Simulation summary

* In4GaAs4P in R3m, #160: PET-OMAD-S (machine-learned potential) bulk modulus 57 GPa